Calculated properties

| compound | space group | method | remark | formation energy [eV/atom] | observed |
|---|---|---|---|---|---|
| rhombohedral yttrium monoaluminate | R3̄c | SevenNet-0 (machine-learned potential) | - | -3.32 | YAlO3 (perovskite, Pnma): formation enthalpy -1813.4 kJ/mol (298 K) |
| beta-Ga2Se3 | Cc | PBE | doubtful: it includes the strain energy of another functional's geometry | -0.57 | Ga2Se3 (phase not stated): formation enthalpy -406 kJ/mol |
| cubic caesium lead bromide | Pm3̄m | r²SCAN+D3(BJ) | doubtful: it includes the strain energy of another functional's geometry | -1.63 | - |
| defect stannite HgIn₂Te₄ | - | PET-OMAD-S (machine-learned potential) | - | -0.26 | - |
| trigonal In₃PAsSb | P3m1 | PET-OMAD-S (machine-learned potential) | - | -0.12 | - |
| triclinic Ti₂TaVO₈ | P1 | r²SCAN+D3(BJ)-ATM | doubtful: it includes the strain energy of another functional's geometry | -3.13 | - |
| orthorhombic Y₃Sc₃FeP₂ | Amm2 | PET-OMat-S (machine-learned potential) | - | -0.72 | - |
| orthorhombic Pt₂GeSi | Pmn2₁ | PET-OMat-S (machine-learned potential) | - | -0.56 | - |